First-principles data

Calculations on Ge2MoN4 (space group R3m) with r2SCAN yield a heat of formation of -0.34 eV atom⁻¹.
Calculations on intermetallic NbCrSn₄ (space group No. 22) with PBEsol yield a heat of formation of -0.03 eV atom⁻¹.
Calculations on WFe3Pd4 (space group I4/mmm) with r2SCAN yield a heat of formation of 0.04 eV atom⁻¹.
With r²SCAN+U, we obtain for zinc nickel niobium oxide (ZnNi₄NbO₈) (space group No. 160) a heat of formation of -1.65 eV atom⁻¹.
With r2SCAN, we obtain for LiLuScTaO6 (space group Pm) a heat of formation of -3.40 eV atom⁻¹.
Calculations on magnesium tin selenide (MgSnSe) (space group No. 129) with r²SCAN+rVV10 yield a heat of formation of -0.91 eV atom⁻¹.
With r²SCAN+rVV10, we obtain for NbPSe (space group Immm) a heat of formation of -0.86 eV atom⁻¹.
With r²SCAN+rVV10, we obtain for Te2S5 (space group P2/c) a heat of formation of 0.05 eV atom⁻¹.
Calculations on RuO₂F (space group No. 15) with HSE06 yield a heat of formation of -1.03 eV atom⁻¹.
With r2SCAN, we obtain for Cr3CN2 (space group Immm) a heat of formation of -0.47 eV atom⁻¹.
Calculations on MnSb₂Se₅ (space group No. 1) with r²SCAN+rVV10 yield a heat of formation of -0.41 eV atom⁻¹.
Calculations on barium cobalt sulfide (Ba₄CoS₅) (space group No. 11) with r2SCAN yield a heat of formation of -2.02 eV atom⁻¹.
With r²SCAN+rVV10, we obtain for NbAsO₃ (space group No. 15) a heat of formation of -2.19 eV atom⁻¹.
With r²SCAN+U, we obtain for MnScTiO5 (space group P21/c) a heat of formation of -3.10 eV atom⁻¹.
Calculations on molybdenum silicide (Mo₉Si) (space group No. 14) with r2SCAN yield a heat of formation of -0.06 eV atom⁻¹.
With r2SCAN, we obtain for strontium aluminum oxide (Sr₂Al₂O₅) (space group No. 14) a heat of formation of -3.24 eV atom⁻¹.
With r2SCAN, we obtain for Sr2NiGa5Si (space group Pmma) a heat of formation of -0.50 eV atom⁻¹.
With r2SCAN, we obtain for manganese nitride (Mn₄N₃) (space group No. 12) a heat of formation of -0.58 eV atom⁻¹.
Calculations on gold ruthenium molybdenum oxide (Au₂RuMoO₆) (space group No. 6) with r2SCAN yield a heat of formation of -1.08 eV atom⁻¹.
With r2SCAN, we obtain for intermetallic Lu₃Sc₅Ni₈ (space group No. 221) a heat of formation of -0.44 eV atom⁻¹.
With r²SCAN+rVV10, we obtain for NiAs-type cobalt monoantimonide a heat of formation of -0.05 eV atom⁻¹. Experimentally, CoSb (P63/mmc) has a formation enthalpy of -41.8 kJ/mol (hexagonal, 298 K).
With r²SCAN+rVV10, we obtain for GeTe (space group R-3m) a heat of formation of -0.07 eV atom⁻¹. In the lab, GeTe (R3m) shows a formation enthalpy of -33.5 kJ/mol.
Calculations on intermetallic Mg₃Mo (space group No. 129) with r2SCAN yield a heat of formation of 0.07 eV atom⁻¹.
Calculations on zirconium tungsten selenide (ZrWSe₄) (space group No. 143) with r²SCAN+rVV10 yield a heat of formation of -1.04 eV atom⁻¹.
Calculations on In2AlAsP2 (space group P2) with r²SCAN+rVV10 yield a heat of formation of -0.46 eV atom⁻¹.
With r2SCAN, we obtain for gadolinium magnesium oxide (Gd₂Mg₂O₅) (space group No. 2) a heat of formation of -3.28 eV atom⁻¹.
Calculations on Cu₇Ge₈Sb₅S₂₄ (space group No. 1) with optB86b-vdW yield a heat of formation of -0.30 eV atom⁻¹.
With r2SCAN, we obtain for Zn5N3 (space group P-3m1) a heat of formation of -0.01 eV atom⁻¹.
With r2SCAN, we obtain for strontium yttrium oxide (SrYO₂) (space group No. 11) a heat of formation of -3.11 eV atom⁻¹.
Calculations on Zr5O3 (space group Imm2) with r2SCAN yield a heat of formation of -2.19 eV atom⁻¹.
With r2SCAN, we obtain for MgTaO3 (space group Pbca) a heat of formation of -2.95 eV atom⁻¹.
With r²SCAN+rVV10, we obtain for Cu3InAlBi3 (space group P1) a heat of formation of -0.07 eV atom⁻¹.